Simulation summary

O at the Σ13 (320)[001] symmetric tilt grain boundary in fcc Cu, one solute atom per 0.69 nm² by r2SCAN (remark: this method missed its lab check) => lowest segregation energy, referenced to an interstitial site in bulk Cu (negative values favour segregation) -1.14 eV